Simulation summary

r2SCAN meta-GGA gives Ca3Zn8 (001) (Immm) (Ca termination above Zn and, on the other side, Zn termination above Zn and Ca) a mean surface excess energy per unit area of 1.08 J m⁻² and an average tensile surface stress (τ11 + τ22)/2 of 0.3 N/m.
r2SCAN meta-GGA gives the (101) surface of YbMn4Al8 (I4/mmm) (ending in half a plane of Al over Al and Mn2Al2 and, on the other side, ending in half a plane of Al over YbMn2Al2) a mean surface excess energy per unit area of 1.57 J m⁻² and an average tensile surface stress (τ11 + τ22)/2 of 0.0 N/m.
r2SCAN+rVV10 gives InScTe2 (01-12) (R3m) (Te termination above Sc, Te and In and, on the other side, In termination above Te) a mean surface excess energy per unit area of 0.51 J m⁻² and an average tensile surface stress (τ11 + τ22)/2 of 0.5 N/m.
r2SCAN meta-GGA gives InIr4Sb3Sr2 (001) (P-4m2) (Sb termination above 2 Ir and, on the other side, Sr termination above Ir) a mean surface excess energy per unit area of 1.05 J m⁻² and an average tensile surface stress (τ11 + τ22)/2 of 0.9 N/m.